Calculated properties

According to r²SCAN+rVV10, an N atom (bonded to 2 C and Hf; N-C 1.40 to 1.46 Å, N-Hf 2.11 Å; one of 3 alike) of intact adsorbed Hf(NEt2)4 on 0.25 ML O(hcp)/Ru(0001)-(2×2) (adsorbed at a surface density of 0.57 × 10¹⁴ per cm²) has a height above the adsorbate-free surface's top heavy atom of 2.3 Å. According to TASK on r²SCAN geometries, the F-43m phase of GaSb with Te-for-Sb substitution at 6.25% of the Sb positions (doping level 1.1×10²¹ cm⁻³) (periodically repeated neutral impurity, at the pure host's r2SCAN+rVV10 lattice constants, SOC not included) (remark: not checked against measurements; the sampled k-points may miss some valleys) has a Fermi level above the conduction band edge (undoped host with as many electrons in jellium) of 0.682 eV. According to r²SCAN-D4//ωB97X-D3(BJ), the gas-phase dissociation CrCp(CO)2(NO) → CrCp(CO)(NO) + CO (remark: not checked against measurements; the double hybrid and the other functionals disagree) has a bond dissociation energy at 0 K of 2.07 eV. At the RPBE on r²SCAN geometries level, indium diffusion via vacancies in W₂C (tungsten semicarbide) in P3̄1m (on the W sublattice, in a pair with one W vacancy) (remark: the same calculation in r2SCAN missed its lab check) shows an activation energy of diffusion at a fixed vacancy concentration of 2.71 eV. According to ωB97M-V with measured sublimation enthalpies and rev-vdW-DF2's formation energy of the solid, the reaction Mo(N(CH3)2)4(g) + 4 Si2Cl6(g) → MoSi2(s) + 6 SiCl4(g) + 4 CH3NCH2(g) + 2 H2(g) (remark: this method missed its lab check) has a reaction enthalpy at 298 K of -0.35 eV. According to ωB97M-V/SMD//B3LYP-D4 with 12 explicit outer waters, [Pb(H₃SiO₄)₂(H₂O)₂] in aqueous solution (seesaw, singlet, ligand bound by 2 O, protonated at O ×6; ligand, in any protonation state: silicate) has a total intrinsic atomic orbital charge on the outer waters of 0.09 e. At the r²SCAN level, an O atom (bonded to 1 In and 2 Ga; 2.55 Å from the defect) at an O vacancy with one H 3.6 Å away (charge -1; as H on metal; the missing O was bonded to 3 In; the metals nearest to the vacant site are Ga at 1.7 Å, In at 1.7 Å, In at 2.3 Å, In at 3.1 Å and In at 3.1 Å) in amorphous In-Ga-Zn-O (In:Ga:Zn = 3:1:1) (remark: such values missed their lab check; a learned potential made the glass; it may ionize in a larger cell; metals trap two of the electrons, and in HSE06 such forms are almost never as stable as charge +1) shows a quadrupole coupling C_Q of ¹⁷O of 4.93 MHz and a field-gradient asymmetry η of 0.79. At the RPBE level, a single silver adatom at an A-type step, with its square microfacet, on Ti(0001) shows an energy at the step's foot relative to the terrace of -0.322 eV. According to RPBE at r²SCAN's lattice, S on O's site in monoclinic HfO2 in P21/c (charge -1, at a 3-fold site of O, C1 symmetry) has a mean distance from S to 2 Hf neighbours (for the defect's S) of 2.384 Å. According to HSE06 (relaxed in HSE06) + transition-state theory with r²SCAN prefactors, H at an interstitial site in amorphous In-Al-Zn oxide (In:Al:Zn = 3:1:2 at. ratio) (realization no. 5 of the 154-atom cell) (remark: a learned potential made the glass; the activation energy is too high, to judge by measurements on In-Ga-Zn oxides) has an activation energy of the defect's diffusivity (charge +1, 100 to 400 °C) of 1.17 eV and a log10 of the diffusivity's Arrhenius prefactor in cm²/s (charge +1, 100 to 400 °C) of -1.8. According to r²SCAN+rVV10, an unsupported w-GaN(0001) film (P6_3mc, 6 cation layers) (1 H⁺ on the negative surface balanced by as many NH₂⁻ on the positive surface, adsorbed in a 35 Å² (2×2) cell) (remark: not checked against measurements; without spin, though a triplet is lower in r2SCAN+rVV10; includes the effect of the field from its faces' net charge; it may have no barrier to the lower form; only metastable) has an excess stress per face along the cell's 6.37 Å edge (positive if tensile) of -1.78 N/m, an excess stress per face perpendicular to the cell's 6.37 Å edge (positive if tensile) of -1.12 N/m and a magnitude of the shear excess stress per face along the cell's 6.37 Å edge of 0.58 N/m. According to HSE06, In interstitial near the amorphous HfO₂/amorphous In₃GaZn₂O₈ interface (1.0 Å into the amorphous HfO2 from interface 1, bonded to 4 O at charge +3, bonded to 1 In + 3 O at charge +1) (remark: one site in one model; shallow levels aren't counted; includes a wider rearrangement of the stack) has a stable charge with the Fermi level at the VBM of amorphous In3GaZn2O8 of 3 e and a stable charge with the Fermi level at the CBM of amorphous In3GaZn2O8 of 1 e.